Calculated properties

Cr$_2$Si$_2$Sm (I4/mmm) was studied in r2SCAN, where its energy above competing phases equals -85 meV/atom and its states at Fermi level equals 0.42 per eV per atom.
Fe$_2$Mg$_3$Ni$_3$O$_9$ (P31m) was studied in r²SCAN+U, where its volume equals 9.7 Å³/atom.
Within r²SCAN+rVV10, Ru2SiO7 (C2/c) is found to have a largest atomic moment of 1.06 μB, a magnetisation of 0.00 T and a lead of parallel spins over the best other order of -183 meV per magnetic atom.
Within r2SCAN, zinc thiogallate (Fd$\bar{3}$m) is found to have a calculated band gap of 1.71 eV.
GeTa2O7 (Pnna) was studied in r²SCAN+rVV10, where its formation energy equals -2.69 eV/atom.
In the lab, Ga2O3 (C2/m) shows an electronic permittivity of 3.7 (from n squared). gallia (Fddd) was studied in r2SCAN, where its electronic permittivity by r2SCAN equals 3.81.
Within r2SCAN, AlHfO$_6$V (Cm) is found to have a magnetic moment of 0.00 μB/atom.
Experimentally, TeO3 (R-3c) has a formation enthalpy of -348 kJ/mol (298 K). tellurium trioxide (C2/c) was studied in r2SCAN, where its formation energy equals -0.68 eV/atom.
Within r2SCAN, O$_5$Sc$_2$Zn$_2$ (P2$_1$) is found to have a formation energy of -2.82 eV/atom.
a (001)-oriented Ba-122 surface (I4/mmm) was studied in r2SCAN, where its surface energy equals 0.67 J/m2.
CTa$_3$Ti (Pm) was studied in r2SCAN, where its cohesive energy equals 7.59 eV/atom and its states at Fermi level equals 0.815 per eV per atom.
Within r²SCAN+U, a (001)-oriented Cl$_6$Cu$_2$Ni surface (C2/m) is found to have a surface energy of 0.02 J/m2.
La$_4$N$_7$NiTi$_2$ (Immm) was studied in r2SCAN (remark: the magnetic order is undecided), where its magnetic moment equals 0.00 μB/atom.
Within r2SCAN, CuHfO$_3$ (P$\bar{1}$) is found to have a largest atomic moment of 0.66 μB, a magnetisation of 0.00 T and a lead of parallel spins over the best other order of -12 meV per magnetic atom.
CLiN$_3$Ti$_3$ (Pm$\bar{3}$m) was studied in r2SCAN, where its magnetic moment equals 0.00 μB/atom.
CsScO2 (I-42d) was studied in r²SCAN+rVV10, where its formation energy equals -2.97 eV/atom.